Simulation summary

Within DFT (PBEsol), a thin film exposing the (110) face of MnFeAl2 (≈8 Å thick, Al → In substitution at the outermost Al sites) is found to have a work function φ of 4.1 eV.
Within r2SCAN meta-GGA, the (100) surface of TiIr2 (Cmmm) (3.8 Å film) is found to have a work function φ of 4.7 eV.
Within r2SCAN meta-GGA, the (110) surface of Cu3GeO4 (Pmn21) (8.3 Å film) is found to have a work function φ of 5.3 eV.
The (100) surface of Ag7Cu2 (C2/m) (8.6 Å film) was studied in DFT (PBEsol), where its work function φ equals 4.4 eV.
Within WC, a 2D sheet of VSiTe (P4/nmm) (2-layer-thick film) is found to have a work function φ of 4.5 eV.
The (10-10) surface of Zr6Ga2Al (P-62m) (19.5 Å film) was studied in HSE06 hybrid DFT, where its work function φ equals 3.6 eV.
Within HSE06 hybrid DFT, the (101) surface of Cr4Ga (I4/m) (7.9 Å film) is found to have a work function φ of 3.7 eV.
The (100) surface of CaY2Zn2 (P4/mbm) (12.3 Å film) was studied in r2SCAN meta-GGA, where its work function φ equals 3.4 eV.
Within mBEEF, a 2D sheet of HfBiTe (R-3m) (4-layer-thick film) is found to have a work function φ of 5.1 eV.
the Ti3Ge2 (100) surface (P4/mbm) (thickness t = 10.1 Å) was studied in DFT (PBEsol), where its work function φ equals 4.0 eV.
Within r2SCAN+SOC, the (101) surface of TaCu5 (P4/mmm) (7.8 Å film) is found to have a work function φ of 4.5 eV.
Within DFT (PBEsol), a (100) film of Rh5Ge3 (about 14 Å thick, with Pd for the outermost Rh) is found to have a work function φ of 4.5 eV.
The (10-10) surface of Sc2TiB6 (P6/mmm) (18.5 Å film) was studied in HSE06 hybrid DFT, where its work function φ equals 3.7 eV.
the Ni3Ga2Al (11-20) surface (P-3m1) (thickness t = 8.1 Å) was studied in BLYP, where its work function φ equals 4.4 eV.
Within r2SCAN meta-GGA, the Ir3Zn (100) surface (I4/mmm) (thickness t = 3.8 Å) is found to have a work function φ of 5.0 eV.
the V5Cu (010) surface (Cmmm) (thickness t = 6.0 Å) was studied in vdW-DF-cx, where its work function φ equals 4.4 eV.
Within v2-sregTM, a (100) film of NbPd (about 9 Å thick (on the ordered crystal's own axes), with Ta for the outermost Nb) is found to have a work function φ of 4.6 eV.
the Sc5Ru4Rh (101) surface (P4/mmm) (thickness t = 9.3 Å) was studied in optB88-vdW, where its work function φ equals 3.9 eV.
the TaWMo (100) surface (I4mm) (thickness t = 12.7 Å) was studied in HISS+SOC, where its work function φ equals 4.1 eV.
Within mBEEF, the Ca2Cu2Ga (100) surface (Immm) (thickness t = 8.5 Å) is found to have a work function φ of 3.2 eV.
The (11-20) surface of GaAl3BAs5 (R3m) (5.8 Å film) was studied in DFT (PBEsol), where its work function φ equals 4.8 eV.
the LaFeSn3 (100) surface (I4mm) (thickness t = 7.0 Å) was studied in r2SCAN meta-GGA, where its work function φ equals 3.8 eV.
Within DFT (PBEsol), a thin film exposing the (010) face of La2SnSe (around 12 Å in thickness, indices relative to the ordered structure's axes, outermost La exchanged for Y) is found to have a work function φ of 3.3 eV.
Within DFT-LDA, the L10 VIr (101) surface (P4/mmm) (thickness t = 17.4 Å) is found to have a work function φ of 4.4 eV.